Simulation summary

At the PBEsol level, Pd6AgAlGa (Fmm2) shows a longitudinal speed of sound in a polycrystal of 4.768 km/s, a transverse speed of sound in a polycrystal of 2.161 km/s and an elastic Debye temperature of 297.1 K.
According to HSE06, a neutral vacancy on the Ge sublattice (V_{Ge}) (site 2 of 4) in Sn5Ge7 (P2) (24-atom host supercell) has a density of states within about 0.4 eV of the Fermi level of 0.183 states/eV per atom.
At the r2SCAN+SOC level, BaAg2 (P6/mmm) (remark: doubtful: it includes the strain energy of another functional's geometry) shows a formation energy of -0.29 eV per atom.
At the PBEsol level, FeNi2 (I41/amd) shows a transverse speed of sound in a polycrystal of 3.421 km/s and an elastic Debye temperature of 516.5 K.
At the r2SCAN+D3(BJ)-ATM level, a neutral vacancy on the O sublattice (V_{O}) (next to 1 Mg, 2 Sn and 1 Zn) in ordered Mg0.5Zn1.5SnO4 (C2/m) (28-atom cell, chemical potentials of the pure elements) shows a formation energy of 4.91 eV.
At the r²SCAN level, a C-on-N substitution (C_{N}) in Ti2InN (R3m) (site fraction 1/7) shows a substitution energy of 1.42 eV.
According to EAM (force field), Ta4NiPt (I422) has an elastic Debye temperature of 234.9 K.
At the r²SCAN level, the (100) surface of Sc4Ru3Fe (I4/mmm) (8.9 Å film) shows a magnetic moment of 0.46 μB per atom.